Computed values

When Li3MoI6 [Fm-3m, #225] (at 15 GPa) is calculated with RPBE, the density of states within about 0.2 eV of the Fermi level is 0.536 states/eV per atom.